Simulation summary

r2SCAN meta-GGA run on Ni9SiSb2 (P4/mmm, tetragonal), neutral point defect Sb_Si, 48-atom supercell, elemental reference states finished: formation energy E_f = 1.5 eV
r2SCAN+SOC run on Ta5Nb4Pd (P4/mmm), neutral Ta vacancy (next to 8 Nb and 6 Ta), 40-atom cell, from the pure elements (remark: doubtful: it includes the strain energy of another functional's geometry) finished: formation energy E_f = 3.2 eV
DFT (PBEsol) run on CsKPdH2 (I4mm, tetragonal), neutral point defect K_Cs, 25-atom supercell, elemental reference states finished: formation energy E_f = -0.1 eV
r2SCAN meta-GGA run on RbLi2YCl6 (R-3, rhombohedral), neutral point defect Y_i, 40-atom supercell, elemental reference states (remark: doubtful: it includes the strain energy of another functional's geometry) finished: formation energy E_f = 2.3 eV
r2SCAN+D3(BJ)-ATM run on Mg3Zn8Sn (P3m1, trigonal), neutral point defect H_i, 36-atom supercell, elemental reference states finished: formation energy E_f = 0.8 eV
r2SCAN+SOC run on Hf3Ti7Ga3Sb3 (P-62m, hexagonal), neutral point defect V_Sb, 32-atom supercell, elemental reference states (remark: doubtful: it includes the strain energy of another functional's geometry) finished: formation energy E_f = 3.9 eV
r2SCAN meta-GGA run on HfNb3WC5 (R3m, rhombohedral), neutral point defect V_C (site 4 of 5), 40-atom supercell, elemental reference states finished: formation energy E_f = -0.3 eV
MACE-MPA-0 (machine-learned potential) run on MgLa2CBi (P4/mmm, tetragonal), neutral point defect B_i, 40-atom supercell, elemental reference states finished: formation energy E_f = 2.6 eV
rVV10 run on Sb6STe8 (Cm, monoclinic), neutral point defect V_Te (site 5 of 5), 30-atom supercell, elemental reference states finished: formation energy E_f = 1.5 eV
LAK run on W3MoS3Te5 (P1, triclinic), neutral point defect V_S (site 3 of 3), 24-atom supercell, elemental reference states (remark: doubtful: it includes the strain energy of another functional's geometry) finished: formation energy E_f = 3.4 eV
HSE06 hybrid DFT run on BaLa2O4 (Cmcm, orthorhombic), neutral point defect La_Ba, 28-atom supercell, elemental reference states (remark: doubtful: it includes the strain energy of another functional's geometry) finished: formation energy E_f = 0.0 eV
DFT (PBEsol) run on Sc4Pt2PdCu (R-3m, rhombohedral), neutral point defect Cu_Pd, 32-atom supercell, elemental reference states finished: formation energy E_f = 1.2 eV